Calculated properties

| Crystal | Symmetry | Theory | Absorption cross section per particle volume (C_abs/V) for a small sphere immersed in water, 400 to 700 nm [μm²/μm³] | Absorption cross section per particle volume (C_abs/V) for a small sphere immersed in water, 700 to 1350 nm [μm²/μm³] |
|---|---|---|---|---|
| Th2SbN2 | I4/mmm | r2SCAN | 4.3 | 18 |
| Y2Au3Si | Pmm2 | r2SCAN | 23 | 6.6 |
| BaLaMg2In2 | P-3m1 | r2SCAN | 19 | 5.3 |
| SrPdGa | P63/mmc | r2SCAN | 35 | 9.9 |
| Y6SnSb5 | C2/m | r2SCAN+rVV10 | 14 | 8.8 |
| ScPdAg | Cmcm | r2SCAN | 20 | 6.4 |
| Bi | Cmcm | r2SCAN+rVV10 | 8.3 | 1.9 |
| TaGa2Al | I-4m2 | r2SCAN | 5.1 | 1.9 |
| BaMg7Al5 | Imm2 | r2SCAN | 9.4 | 2.4 |
| AgAuZn14 | Amm2 | r2SCAN | 5.0 | 2.0 |
| Ca2Mn2N3 | C2/m | r2SCAN | 17 | 7.0 |
| YSc2AuC | P4/mmm | r2SCAN | 15 | 7.2 |